## β-ZrF4(100), ligand transfer F* + SiHCl(CH3)2 → Cl* + SiHF(CH3)2, which hands Cl to a top Zr atom (originally bonded to 6 F), 1.54 nm² cell
HSE06-D3(BJ)//r2SCAN+rVV10 results
remark: not checked against measurements
lowest bound-state energy found, referenced to the separated reactants: -1.20 eV
ΔE from the most strongly bound state found to the isolated products: 1.07 eV

## In2O3(111) (bixbyite, Ia-3, fluorinated surface, 3.4 F/nm²), ligand transfer F* + BCl3 → Cl* + BFCl2, which hands Cl to a top In atom (originally bonded to 3 O and 3 F), simulation cell with a 1.78 nm² cross-section parallel to the surface
HSE06-D3(BJ)//r2SCAN+rVV10 results
remark: not checked against measurements
lowest bound-state energy found, referenced to the separated reactants: -3.17 eV
ΔE from the most strongly bound state found to the isolated products: 2.05 eV

## LiF (100) surface, ligand transfer F* + BFCl2 → Cl* + BF2Cl, which hands Cl to a top Li atom (originally bonded to 5 F), simulation cell with a 1.18 nm² cross-section parallel to the surface
RPBE//r2SCAN+rVV10 results
remark: not checked against measurements
lowest bound-state energy found, referenced to the separated reactants: -0.14 eV
ΔE from the most strongly bound state found to the isolated products: 0.03 eV

## InF3 (01-12) surface, ligand transfer F* + BBr3 → Br* + BFBr2, which hands Br to a top In atom (originally bonded to 6 F), simulation cell with a 1.17 nm² cross-section parallel to the surface
rev-vdW-DF2//r2SCAN+rVV10 results
remark: not checked against measurements
lowest bound-state energy found, referenced to the separated reactants: -2.46 eV
ΔE from the most strongly bound state found to the isolated products: 1.29 eV